Within vdW-DF-cx, Ba-site Na in BaFSbSe2 (No. 14) (site fraction 1/8) (remark: doubtful: it includes the strain energy of another functional's geometry) is found to have an energy of substitution of 4.28 eV.

a Fe3Ir(0001) slab (No. 166) (5.1 Å thick film) was studied in PBEsol, where its surface formation energy equals 2.85 J/m2.

Within r²SCAN+SOC, Pt-site In in γ′-AlPt3 (site fraction 1/24) is found to have a D(E) averaged from about 0.4 eV below to about 0.4 eV above EF of 0.466 states/eV per atom.

Within HSE06+D3(BJ), Se-site Cl (6-fold site) in Sb2SeTe2 (No. 2) (site fraction 1/6) is found to have an energy of substitution of 0.07 eV.

The (0001) surface of CdO (P63/mmc) (9.5 Å film) was studied in r²SCAN+rVV10, where its surface formation energy equals 0.79 J/m2. As measured, CdO (Fm-3m) has a mean surface energy of 0.5 J/m² (rough surface enthalpy from heat of dissolution of powder, heat of solution calorimetry).

Within HSE06, Be2P2Ra (No. 139) is found to have a V/N of 18.6 Å³/atom.

Ta-site W (10-fold site) in RuSi2Ta2 (No. 12) (site fraction 1/12) was studied in r²SCAN+rVV10, where its D(E) averaged from about 0.4 eV below to about 0.4 eV above EF equals 0.424 states/eV per atom.

Re substituting for Mn (site 1 of 2) in ZnMnSiO5 (P-1) (1 in 4) was studied in PBEsol (remark: not the ground state), where its total magnetization of the cell equals 12 μB and its maximum spin magnetic moment on a single atom equals 3.102 μB.

A neutral P vacancy in CuNaPRb (No. 11) (32-atom cell, chemical potentials of the pure elements) was studied in PET-OMat-S (machine-learned potential), where its formation energy E_f equals 2.81 eV.

Ag2Nb2SeS5 (Cm) was studied in r2SCAN, where its V/N equals 19.0 Å³/atom.

ordered Ga0.25Al0.75P0.25Sb0.75 (No. 160) was studied in PET-OMat-S (machine-learned potential), where its V/N equals 27.9 Å³/atom.

Within r2SCAN, La substituting for Sr in SrPdZnGa (R3m) (1 in 8) is found to have an a of 4.385 Å, a lattice parameter c of 16.27 Å, an avg. dopant–NN distance (11 neighbors) of 3.334 Å and a volumetric strain based on volume per atom of -0.841 %.